Computed values

vdW-DF3-opt1 gives hexagonal Sc₃Sn (P6₃/mmc, no. 194) (keeping the Ti₃Sn lattice) a density of electronic states g(E) within roughly 0.2 eV on either side of the Fermi level of 1.540 states/eV per atom. HSE06 predicts that cubic W₃Co (Pm3̄n, no. 223) has a density of electronic states g(E) within roughly 0.2 eV on either side of the Fermi level of 0.368 states/eV per atom, a spin polarization ratio near the Fermi energy of -23.95 % and a max. atomic spin moment m_s of 2.168 Bohr magnetons. PBEsol+SOC predicts that HfRuCoAl (F-43m) has a density of electronic states g(E) within roughly 0.2 eV on either side of the Fermi level of 0.116 states/eV per atom. LDA (VWN) predicts that Sn2SSe2Te (P3m1) has a density of electronic states g(E) within roughly 0.2 eV on either side of the Fermi level of 0.237 states/eV per atom. r2SCAN+SOC gives orthorhombic Ba₂Zn₄Bi₃P (C222, no. 21) (remark: doubtful) a density of electronic states g(E) within roughly 0.2 eV on either side of the Fermi level of 0.252 states/eV per atom. r2SCAN gives tetragonal VPd₂Pt (P4/mmm, no. 123) a density of electronic states g(E) within roughly 0.2 eV on either side of the Fermi level of 0.866 states/eV per atom, an avg. Fermi velocity v_F of 2.882 10⁵ m/s, a spin polarization ratio near the Fermi energy of 66.80 % and a max. atomic spin moment m_s of 1.708 Bohr magnetons. r2SCAN predicts that hexagonal LaZnGa (P6₃/mmc, no. 194) has a density of electronic states g(E) within roughly 0.2 eV on either side of the Fermi level of 0.525 states/eV per atom, a direction-averaged Drude plasma frequency of 2.776 eV, an ω_p (basal plane) of 3.108 eV, a Drude plasma energy ħω_p along the c axis of 1.947 eV, an orientationally averaged ρλ figure of merit of 31.37 10⁻¹⁶ Ω m² and a resistivity–mean free path product in the basal plane of 29.58 10⁻¹⁶ Ω m². r2SCAN gives rhombohedral Ru₂AlCu (R3̄m, no. 166) (keeping the Ru₂NiCu lattice) (remark: doubtful) a density of electronic states g(E) within roughly 0.2 eV on either side of the Fermi level of 0.842 states/eV per atom. PBEsol predicts that NaS3 (Imm2) has a density of electronic states g(E) within roughly 0.2 eV on either side of the Fermi level of 0.149 states/eV per atom. PBEsol predicts that α-diplatinum silicide (under +1.8% shear between [110] and [001]) has a density of electronic states g(E) within roughly 0.2 eV on either side of the Fermi level of 0.249 states/eV per atom, an avg. Fermi velocity v_F of 10.44 10⁵ m/s, a strain energy of 1.003 meV per atom and a stress in shear of 1.127 GPa. HSE06 predicts that VSiO2 (R-3m) (remark: doubtful: the run may have ended in a false, metastable or unconverged electronic or spin state) has a density of electronic states g(E) within roughly 0.2 eV on either side of the Fermi level of 0.493 states/eV per atom and an avg. Fermi velocity v_F of 4.488 10⁵ m/s. r2SCAN predicts that tetragonal Au₃Li (P4/mmm, no. 123) (keeping the Au₃Zn lattice) has a density of electronic states g(E) within roughly 0.2 eV on either side of the Fermi level of 0.276 states/eV per atom, a direction-averaged Drude plasma frequency of 7.711 eV, an ω_p (basal plane) of 7.516 eV, a Drude plasma energy ħω_p along the c axis of 8.086 eV, an orientationally averaged ρλ figure of merit of 9.942 10⁻¹⁶ Ω m² and a resistivity–mean free path product in the basal plane of 10.12 10⁻¹⁶ Ω m².